formula & symmetry & theory & energy of the highest-frequency phonon mode [meV] \\
\hline
Cu6ZnGa & P-6m2 & r2SCAN meta-GGA & 31 \\
tetragonal Sc$_2$RuAg & P4/mmm, tetragonal & r2SCAN meta-GGA & 36 \\
orthorhombic TbCoSi$_2$ & Cmcm, orthorhombic & r2SCAN meta-GGA & 53 \\
C15 TaV$_2$ & - & PBEsol + SOC & 46 \\